r2SCAN+rVV10//rev-vdW-DF2 gives the SiHI₂–H bond-breaking step SiH₂I₂* → SiHI₂* + H* on Si-terminated t-MoSi₂(112) with 4.0 PF₃ nm⁻² preadsorbed (periodic surface cell of 1.24 square nanometres) (remark: the same calculation in rev-vdW-DF2 missed its lab check on clean surfaces' barriers; the surface itself rearranges; the layer rearranges into a lower form than its reference; an adsorbed state may be short-lived; the layer has a lower arrangement that the search missed; the search may have missed a lower arrangement of the layer; only an estimate, as no saddle converged) a reverse activation energy relative to the separately adsorbed products of 2.30 eV.
RPBE//rev-vdW-DF2 gives the reaction CHC* → C2* + H* on Ru/Si-terminated CsCl-type RuSi(110) precovered with 14.4 Si per nm² (0.97 nm² cell) (remark: the surface itself rearranges; the barrier may be too high, as the path starts above the reactants' lowest state) a reverse activation energy relative to the separately adsorbed products of 1.28 eV.
rev-vdW-DF2 predicts that the Si₂H₆* → 2 SiH₃* step on the Si-terminated Mo₃Si(110) surface at a precoverage of 3.0 CO per nm² (periodic surface cell of 1.35 square nanometres) (remark: this method missed its lab check on clean surfaces' barriers) has a reverse activation energy relative to the separately adsorbed products of 0.84 eV and an E_TS − E(gas-phase reactant) of -1.60 eV.
rev-vdW-DF2 gives the reaction CH3OH* → CH2OH* + H* on Mo(110) precovered with 5.3 Cl per nm² (1.12 nm² cell) (remark: this method missed its lab check on clean surfaces' barriers; the layer rearranges into a higher form than its reference, and a lower one may exist; the barrier may be too high, as the path starts above the reactants' lowest state) a reverse activation energy relative to the separately adsorbed products of 0.95 eV.